Computed values

Compound, Space group, Method, Remark, Result
orthorhombic CsAlH2, "Cmcm, no. 63", PBEsol, -, directionally averaged hole effective mass (harmonic mean) 0.290 m_0; G_H 7.41 GPa; E_Hill 19.48 GPa; Poisson's ratio (Voigt–Reuss–Hill average) 0.314; v_L (polycrystal) 3.042 km s⁻¹
cubic GaNbO4 (gallium niobate), "F-43m, no. 216", PBEsol, doubtful, directionally averaged hole effective mass (harmonic mean) 3.808 m_0